Simulation summary

[transition-state theory on optB88-vdW//r²SCAN+rVV10] amorphous SiO₂ surface with an OH density of 4.1 nm⁻², reaction O-H* + ZnEt2 → O-ZnEt* + C2H6 (ZnEt2 = diethylzinc) at a full inhibitor layer of (dimethylamino)trimethylsilane (bound by SiMe3(NMe2) + H* → SiC3H9* + C2H7N; 2.8 per nm²), 1.45 nm² cell, gas at 10 Pa (remark: not checked against measurements; one patch of a glass that a learned potential made; the slab has a lower form; with estimated vibrations): Arrhenius activation energy of the surface reaction starting from the adsorbed state at 250 °C = 1.07 eV, log10 of the rate constant from the adsorbed state in s⁻¹ at 250 °C = 0.9, log10 of the rate constant of the reverse reaction in s⁻¹ at 250 °C = -5.7, lg(k_des/s⁻¹) for gaseous product desorption, T = 250 °C = 12.1, log10 of the fraction of impinging molecules that react at 250 °C = -10.4